Compound, System, Functional, Remark, Surface energy per unit area [J/m^2]
full-Heusler Co2MnSi, "(110) slab, thickness t = 3.9 Å", PBE, doubtful: it includes the strain energy of another functional's geometry, 2.1